Computed values

Q: What does r2SCAN meta-GGA give for interstitial H in amorphous In-Ga-Zn-O with an In:Ga:Zn atomic ratio of 1:1:2 (mean over O sites bonded to 1 Ga + 2 Zn) (remark: a learned potential made the glass; not checked against measurements)?
A: The energy relative to the average O site (charge +1) is -0.13 eV.

Task: estimate the r2SCAN meta-GGA result for interstitial H in amorphous In-Ga-Zn-O with an In:Ga:Zn atomic ratio of 5:1:6 (mean over O sites bonded to 1 Ga + 3 Zn) (remark: a learned potential made the glass; not checked against measurements).
Answer: energy relative to the average O site (charge +1) 0.25 eV

Task: estimate the r2SCAN meta-GGA result for interstitial H in amorphous In-Ga-Zn oxide (In:Ga:Zn = 3:1:2) (mean over O sites bonded to 1 In + 2 Zn) (remark: a learned potential made the glass; not checked against measurements).
Answer: energy relative to the average O site (charge +1) -0.18 eV

Task: estimate the r2SCAN meta-GGA result for H interstitial in low-density amorphous InGaZnO4 (5.24 g/cm³) (mean over O sites bonded to 4 In) (remark: a learned potential made the glass; not checked against measurements).
Answer: energy relative to the average O site (charge +1) 0.19 eV

Q: What does r2SCAN meta-GGA give for interstitial H in amorphous Ga-Zn-O with an Ga/Zn atomic ratio of 1/1 (mean over O sites bonded to 3 Zn) (remark: a learned potential made the glass; not checked against measurements)?
A: The energy relative to the average O site (charge +1) is -0.63 eV.

Q: What does r2SCAN meta-GGA give for an O vacancy in amorphous In-Ga-Zn oxide (In:Ga:Zn = 2:1:3) (mean over O sites bonded to 1 In + 2 Ga) (remark: a learned potential made the glass; not checked against measurements)?
A: The energy relative to the average O site (charge +2) is 0.13 eV.

Task: estimate the r2SCAN meta-GGA result for interstitial H in amorphous In-Ga-Zn-O with an In:Ga:Zn atomic ratio of 3:2:1 (mean over O sites bonded to 3 In) (remark: a learned potential made the glass; not checked against measurements).
Answer: energy relative to the average O site (charge +1) -0.30 eV

Task: estimate the r2SCAN meta-GGA result for interstitial H in amorphous In-Zn-O with an In/Zn atomic ratio of 1/2 (mean over O sites bonded to 3 In + 2 Zn) (remark: a learned potential made the glass; not checked against measurements).
Answer: energy relative to the average O site (charge +1) 0.22 eV

Q: What does r2SCAN meta-GGA give for interstitial H in amorphous Ga-Zn oxide (Ga:Zn = 5:1) (mean over O sites bonded to 3 Ga) (remark: a learned potential made the glass; not checked against measurements)?
A: The energy relative to the average O site (charge +1) is 0.06 eV.

Task: estimate the r2SCAN meta-GGA result for interstitial H in amorphous In-Ga-Zn oxide (In:Ga:Zn = 2:1:2) (mean over O sites bonded to 3 In + 1 Zn) (remark: a learned potential made the glass; not checked against measurements).
Answer: energy relative to the average O site (charge +1) 0.10 eV

Q: What does r2SCAN meta-GGA give for an O vacancy in amorphous In-Ga-Zn oxide (In:Ga:Zn = 4:1:1) (mean over O sites bonded to 3 In) (remark: a learned potential made the glass; not checked against measurements)?
A: The energy relative to the average O site (charge +2) is -0.11 eV.